[DFT-r2SCAN] Zn4Mg6Ba (space group P-6m2, hexagonal): cell volume per atom = 21.8 Å3/atom